DFT results

* Al3Sc2SiGe [Cm]: DFT (PBEsol) cell volume per atom 17.0 Å^3/atom
* Cu2Ir8Sr3BaSb6 [Fmm2]: DFT (r2SCAN) DOS within ~0.4 eV of EF 0.500 states/eV per atom, enthalpy of mixing ΔH_mix from the P-4m2 end members Sr2Ir4CuSb3 and Ba2Ir4CuSb3 1.320 meV per atom
* tantalum vanadium sulfide Ta4VS8 [Cm]: DFT (r2SCAN) largest local spin magnetic moment μ_spin 2.143 Bohr magnetons
* NpSeO5 [P21/m], two-dimensional crystal, 2 layers: PBEsol+U+D4 largest local spin magnetic moment μ_spin 0.803 Bohr magnetons